Simulation summary

Within DFT (LDA), BiInSb2Se6 in Cm is found to have a volume per atom of 25.7 A^3/atom.

inverse perovskite OSnSr3 (-2.4% (001) biaxial strain) was studied in N12, where its volume per atom equals 25.6 A^3/atom.